Computed values

We ran WC on Ge2SeTe [Pmm2] and found that its cell volume per atom is 24.2 Å^3/atom.
We ran HISS+SOC on AlInTa<sub>2</sub> [No. 119] and found that its computed band gap is 0.00 eV.
We ran r²SCAN on Br<sub>3</sub>CsPd [No. 12] (+4.5% biaxial strain in the (100) plane, other dimensions held) and found that its average nearest-neighbor distance is 2.694 angstrom, its d<sub>min</sub>(Br–first shell) is 2.437 angstrom and its longest center-to-vertex distance in the Br coordination polyhedron is 2.469 angstrom.
We ran SCAN+rVV10 on CdPbSSe [No. 186] (at 1 GPa) and found that its computed band gap is 1.20 eV.
When CdMg2Cu2 [I4/mmm] is calculated with optB88-vdW, the ΔH<sub>f</sub> is 0.15 eV/atom.
We ran r²SCAN+D3(BJ)-ATM on CN<sub>4</sub>Si<sub>2</sub> [No. 41] and found that its frequency of the lowest Γ-point optical mode (negative values denote imaginary frequencies) is 96.09 cm-1, its ε<sub>∞</sub> (isotropic average) is 3.348 and its isotropically averaged refractive index n(λ → ∞) is 1.830.
When Heusler Co<sub>2</sub>GaHf (-3% uniaxial strain along [111]) is calculated with r²SCAN (remark: without LO-TO splitting), the highest optical phonon frequency at Γ is 247 cm-1.
We ran HSE on PtRh5 [P-62m] (remark: doubtful: it includes the strain energy of another functional's geometry) and found that its ΔH<sub>f</sub> is 0.11 eV/atom.
We ran PET-MAD-S 1.6 (machine-learned potential) on BiCsF<sub>6</sub>Rb<sub>2</sub> [No. 146] (remark: without LO-TO splitting) and found that its highest optical phonon frequency at Γ is 412 cm-1.
When CuPdZn<sub>2</sub> [No. 225] is calculated with SevenNet-0 (machine-learned potential), the frequency of the lowest Γ-point optical mode (negative values denote imaginary frequencies) is 97.54 cm-1.
When BrClH<sub>2</sub>O<sub>2</sub>PbSr [No. 8] is calculated with LAK (remark: doubtful), the hole effective mass (harmonic mean over directions) is 2.672 mₑ.
We ran WC on In<sub>5</sub>N<sub>4</sub>P [No. 160] (at 20 GPa) and found that its cell volume per atom is 15.3 Å^3/atom.
We ran r²SCAN on layered hexagonal MgMoN<sub>2</sub> (+1.6% uniaxial strain along [11-20]) and found that its computed direct gap E<sub>g</sub>,dir is 1.640 eV.
When K2PtS2 [Immm] is calculated with r²SCAN, the longest center-to-vertex distance in the K coordination polyhedron is 4.128 angstrom.
When IrLa [No. 194] is calculated with optB88-vdW, the cell volume per atom is 26.0 Å^3/atom.
We ran PBEsol+D3(BJ) on AsCl<sub>5</sub>Rb<sub>2</sub> [No. 107] (on the lattice of Rb2AsBr5) and found that its ε<sub>∞</sub> (isotropic average) is 2.627, its isotropically averaged refractive index n(λ → ∞) is 1.621 and its Δn (n<sub>e</sub> − n<sub>o</sub>) is -0.145.